Computed values

## CdHg2SeTe2(100) (space group Cmc2_1), 20.2 Å thick layer
r²SCAN results
nearest-neighbor distance averaged over all atoms: 2.722 Å
film thickness t from the outermost nuclear positions: 18.48 Å
shortest interatomic contact: 2.655 Å

## Ru2Ir2CuAl3(10-10) (space group R-3m), 4.9 Å thick layer
PBEsol results
nearest-neighbor distance averaged over all atoms: 2.498 Å
film thickness t from the outermost nuclear positions: 3.573 Å
shortest interatomic contact: 2.442 Å

## ordered ScSe0.5S0.5(11-20) (space group R3m), 7.3 Å thick layer
r²SCAN results
nearest-neighbor distance averaged over all atoms: 2.521 Å
film thickness t from the outermost nuclear positions: 5.887 Å
shortest interatomic contact: 2.424 Å

## PbSn4SeTe4(100) (space group I4/mmm), 8.8 Å thick layer
r²SCAN results
nearest-neighbor distance averaged over all atoms: 2.948 Å
film thickness t from the outermost nuclear positions: 7.802 Å
shortest interatomic contact: 2.868 Å

## BaTeS3(001) (space group Pnma), 11.0 Å thick layer
HSE06 results
nearest-neighbor distance averaged over all atoms: 2.527 Å
film thickness t from the outermost nuclear positions: 9.844 Å
shortest interatomic contact: 2.344 Å

## KMnSb(100) (space group P4/nmm), 4.5 Å thick layer
PBEsol results
remark: not the ground state
nearest-neighbor distance averaged over all atoms: 2.858 Å
film thickness t from the outermost nuclear positions: 3.075 Å
shortest interatomic contact: 2.600 Å

## Fe2Co2Ni(11-20) (space group R3m), 3.7 Å thick layer
r²SCAN results
nearest-neighbor distance averaged over all atoms: 2.337 Å
film thickness t from the outermost nuclear positions: 2.485 Å
shortest interatomic contact: 2.188 Å

## Mn2FeB2(101) (space group P4/mbm), 5.1 Å thick layer
PBEsol results
nearest-neighbor distance averaged over all atoms: 1.960 Å
film thickness t from the outermost nuclear positions: 4.587 Å
shortest interatomic contact: 1.771 Å